Substitutional germanium on the aluminum site complexed with substitutional silicon on the aluminum site in w-AlN (charge +1, spin 1/2, about Cs symmetry, nucleus: Al with 4 N at 1.88 to 1.90 Å, 6.21 Å from the atom with the most spin, mean of 2 alike) was studied in DD-PBE0 on HSE06 geometries (remark: this charge is never the stable one; rough, as it's sensitive to the k-mesh; the isotropic part lacks core polarization), where its a_iso(²⁷Al) equals 9.41 MHz and its ²⁷Al dipolar hyperfine coupling b (A_∥ = a_iso + 2b) equals 0.18 MHz.
Within PBEsol on HSE06 geometries, substitutional germanium on the aluminum site complexed with substitutional germanium on the aluminum site in alpha-Al₂O₃ in R3̄c, rhombohedral (charge -1, spin 1/2, about C1 symmetry, nucleus: Al with 6 O at 1.82 to 1.99 Å, 2.85 Å from the atom with the most spin) (remark: this charge is never the stable one; the isotropic part lacks core polarization) is found to have an a_iso(²⁷Al) of -4.61 MHz and a ²⁷Al dipolar hyperfine coupling b (A_∥ = a_iso + 2b) of 0.46 MHz.